Crystal; Case; Functional; Remark; Zinc-67 quadrupolar coupling C_Q [MHz]
amorphous InGaZnO4; "Zn atom (bonded to 4 O; to 5 O without the defect; 3.55 Å from the defect) at an O vacancy (charge +2; the missing O was bonded to 1 In, 1 Ga and 1 Zn; nearest metals In at 1.7 Å, Zn at 2.1 Å, Zn at 3.0 Å, Ga at 3.1 Å and Ga at 3.4 Å)"; HSE06 on r²SCAN geometries; "such values missed their lab check; a learned potential made the glass; includes a lasting rearrangement of the glass"; -25.5